1. 3R-tungsten disulfide [R3m, No. 160], 2D sheet, 3-layer: PBE+D3(BJ) theoretical smallest valence-to-conduction band gap at the same k-point 1.767 eV [expt.: bulk WS2 (3R, R3m): smallest direct gap 2.06 eV (77 K, A exciton transition energy, exciton binding not added)]
2. SnSi$_3$H, 2D sheet, Cl-terminated in place of the outermost H: HSE03 theoretical smallest valence-to-conduction band gap at the same k-point 1.232 eV
3. BaSnS2, (010) film, about 12 Å thick, with Pb for the outermost Ba: TPSS theoretical smallest valence-to-conduction band gap at the same k-point 1.925 eV
4. beta-ruthenium tetraphosphide [P$\bar{1}$, No. 2]: r2SCAN meta-GGA theoretical smallest valence-to-conduction band gap at the same k-point 1.550 eV [expt.: band gap 0.64 eV (h, triclinic, powder, 400 to 550 K, thermal gap, twice the resistivity activation energy, resistivity vs temperature)]
5. ordered As$_2$S$_{1.5}$Se$_{1.5}$ [Cm, No. 8]: PBE0@PBE theoretical smallest valence-to-conduction band gap at the same k-point 2.010 eV
6. SrFI [P4/nmm, No. 129], 2D sheet, number of layers: 1: HSE06 hybrid DFT theoretical smallest valence-to-conduction band gap at the same k-point 5.755 eV
7. TlLuPI [R3m, No. 160], 2D sheet, 3-layer: optB88-vdW theoretical smallest valence-to-conduction band gap at the same k-point 1.119 eV
8. LiNbO3-type lithium tantalate: HSE06@PBE theoretical smallest valence-to-conduction band gap at the same k-point 5.595 eV [expt.: smallest direct gap 4.9 eV (298 K)]
9. rock-salt ZnO [Fm-3m], (001) surface, 8.5 Å film: DFT-LDA theoretical smallest valence-to-conduction band gap at the same k-point 2.261 eV [expt.: bulk ZnO (P63mc): band gap 3.4 eV (0 K)]
10. ZrHf$_3$S$_5$Se$_3$ [Pm, No. 6], 2D sheet, number of layers: 1: r²SCAN+D3(BJ) theoretical smallest valence-to-conduction band gap at the same k-point 1.153 eV
11. SnMoO5 [P21/m], sheet, 2 layers: HSE06@PBE theoretical smallest valence-to-conduction band gap at the same k-point 4.617 eV
12. Si$_4$H, 2D sheet: HSE06@PBE theoretical smallest valence-to-conduction band gap at the same k-point 2.379 eV
13. SrCd2Sb2, (11-20) film, about 9 Å thick, with P for the outermost Sb: HSE06 hybrid DFT theoretical smallest valence-to-conduction band gap at the same k-point 1.143 eV
14. MgSr$_2$H$_6$ [P$\bar{3}$m1, No. 164], (10$\bar{1}$0) slab, film 18.7 angstroms in thickness: PBE0@PBE theoretical smallest valence-to-conduction band gap at the same k-point 3.150 eV
15. Cu$_2$AgCl$_3$ [I$\bar{4}$m2, No. 119]: HSE06 hybrid DFT theoretical smallest valence-to-conduction band gap at the same k-point 2.074 eV
16. GaIn$_2$P$_2$As [Imm2, No. 44]: r²SCAN+D3(BJ) theoretical smallest valence-to-conduction band gap at the same k-point 0.849 eV